{"formula": "diamond cubic Si", "case": "complex of substitutional indium and iron in an interstitial position, charge +1, spin 2, about Cs symmetry, nucleus: Si with 4 Si at 2.34 to 2.35 Å, 4.83 Å from the atom with the most spin", "xc": "PBEsol on HSE06 geometries", "remark": "another electronic state than HSE06's; not a gapped ground state in this method", "Voronoi spin population of the atom [electrons]": 0.020}
{"formula": "clean TiN(100) surface", "case": "reaction C6H18NSi2* + H2 → SiMe3(NHSiMe3) + H* at a full inhibitor layer of hexamethyldisilazane (bound by SiMe3(NHSiMe3) → Si2C6H18N* + ½ H2; 1.7 per nm²), lateral cell area: 1.78 nm²", "xc": "RPBE//r²SCAN+rVV10", "remark": "r2SCAN+rVV10 missed its lab check on layers' densities and losses", "surface reaction barrier starting from the adsorbed state [eV]": 0.51, "apparent activation energy relative to the separated reactants [eV]": 0.52, "energy of the adsorbed products relative to the separated reactants [eV]": -0.16, "reaction energy to the fully separated products, referenced to the separated reactants [eV]": -1.66, "energy required to desorb the gaseous product [eV]": -1.51}
{"formula": "first transition state in the aqueous oxidation of the Si-Si bond of Si(SiH3)3-SiH3 (a cluster model of silicon) by HO2⁻", "case": "3 further explicit waters, etchant at 1 mol/L, multistep oxidation; at this point: Si-O forms", "xc": "B3LYP-D4/C-PCM", "Si–Si(leaving group) distance [Å]": 2.340, "imaginary frequency magnitude [1/cm]": 36}
{"formula": "amorphous In-Ga-Zn-O (In:Ga:Zn = 4:1:1)", "case": "O atom (bonded to 3 In and 1 Ga; 3.12 Å from the defect) at interstitial H (charge -1; as a hydroxyl; nearest metals In at 2.3 Å, Zn at 2.4 Å, In at 2.5 Å, Zn at 2.5 Å and In at 2.7 Å)", "xc": "DFT (r2SCAN)", "remark": "such values missed their lab check; a learned potential made the glass; it may ionize in a larger cell; metals trap two of the electrons, and in HSE06 such forms are almost never as stable as charge +1", "nuclear quadrupole coupling constant C_Q of ¹⁷O [MHz]": -3.34, "quadrupolar asymmetry": 0.85}
{"formula": "RuAl", "sg": "Pm-3m, #221", "case": "unsupported (100) film with a thickness of 0.75 nm, made, 5 atomic planes, Al termination on each side, ordered F adsorption on the top surface at 5.6 atoms nm⁻²", "xc": "DFT (r2SCAN)", "remark": "this method missed its lab check on elements' work functions", "electron work function W, mean of the top and bottom sides [eV]": 4.77}
{"formula": "HfCp(NMe2)3 adsorbed on Si0.5Ge0.5(100)-(2×1), with one Cl on each dimer atom", "case": "molecular adsorption, coverage 0.82 nm⁻²", "xc": "r²SCAN+rVV10", "remark": "the gap nearly closes, so it's sensitive to the cell and method; one random arrangement of the alloy", "energy cost of deforming the surface to its adsorbed geometry [eV]": 0.01, "distortion energy of the adsorbate, E_dist,ads [eV]": 0.03, "interaction energy of the deformed adsorbate and surface [eV]": -0.64, "nonlocal dispersion component of E_ads [eV]": -0.48}
{"formula": "the aqueous cleavage of the Ge-Si bond of Ge(SiH3)3-SiH3 (a cluster model of SiGe) by water", "case": "3 further explicit waters, in pure water, direct path with no adduct", "xc": "r²SCAN-D4/SMD//B3LYP-D4", "remark": "this method missed its lab check", "ΔGRC relative to isolated reactants (T = 25 °C) [kJ mol⁻¹]": 24.3, "ΔG‡ relative to separated reactants (Ge-O forming, Ge-Si breaking, H transfer, 25 °C) [kJ mol⁻¹]": 215.5, "product-complex free energy at 25 °C, referenced to the free reactants [kJ mol⁻¹]": 46.1}
{"formula": "InGaZnO4 in the amorphous state", "case": "O atom (of a hydroxyl; neighbours Zn at 2.04 Å (which has 3 O), Ga at 2.06 Å (5 O), Ga at 2.20 Å (5 O); H at 0.977 Å; 0.98 Å from the defect) at interstitial H (charge -1; as a hydroxyl; nearest metals Ga at 2.2 Å, Zn at 2.4 Å, Ga at 2.4 Å, In at 2.9 Å and Ga at 3.0 Å)", "xc": "LAK ΔSCF on r²SCAN geometries", "remark": "a learned potential made the glass; metals trap two of the electrons, and in HSE06 such forms are almost never as stable as charge +1; includes a lasting rearrangement of the glass; without the cell's charged background, about 0.2 eV higher per unit of positive charge", "O 1s core-level binding energy shift relative to the O average in the defect-free film [eV]": 0.97}
{"formula": "SiO2", "case": "O PKA, α-quartz type, PKA coordinated by 2 Si, 180-atom supercell, 0 K, recoil direction [-0.37 -0.63 1 -0.83], 23° from the direction to a bonded neighbor, impact parameter 0.6 Å with the Si atom 1.5 Å ahead, PKA energy 35.7 eV, single trajectory", "xc": "r²SCAN molecular dynamics", "PKA kinetic energy at t = 313.09 fs [eV]": 0.14}
{"formula": "one hafnium atom on an unsupported 1H-MoS2 monolayer with two neighbouring sulfur vacancies on the upper side", "xc": "HSE06+rVV10 on r²SCAN+rVV10 geometries", "remark": "not checked against measurements; leaving the opening costs more", "barrier to cross the sheet from its most stable binding site [eV]": 4.08}
{"formula": "a-TiO2 with a surface OH coverage of 4.1 per nm²", "case": "reaction Ru(tmm)(CO)3 → Ru(tmm)(CO)2* + CO (Ru(tmm)(CO)3 = tricarbonyl(trimethylenemethane)ruthenium) at a full inhibitor layer of acetylacetone (enol) (bound by Hacac + OH* → C5H7O2* + H2O; 2.0 per nm²), less one molecule per cell,, surface cell area 1.46 nm², p = 10 Pa", "xc": "transition-state theory on rev-vdW-DF2//r²SCAN+rVV10", "remark": "not checked against measurements; one patch of a glass that a learned potential made; with estimated vibrations", "Arrhenius activation energy for desorption of the gaseous product at 250 °C [eV]": 0.20, "log10 k_des (k_des in s⁻¹) for the gaseous product at 250 °C": 12.4}
{"formula": "the gas-phase reaction Ta(OtBu)5 → Ta(OH)(OtBu)4 + Me2C=CH2", "xc": "ωB97M-V", "remark": "not checked against measurements", "one-step enthalpy of the transition state relative to the reactants at 298 K [kJ mol⁻¹]": 199.8, "Gibbs free energy of activation at 298 K and 1 bar (one step) [kJ mol⁻¹]": 200, "Gibbs free energy of activation at 500 K and 1 bar (one step) [kJ mol⁻¹]": 200, "Gibbs free energy of activation at 700 K and 1 bar (one step) [kJ mol⁻¹]": 199, "ΔS‡ (298 K, 1 bar), one step [J/(mol K)]": -1}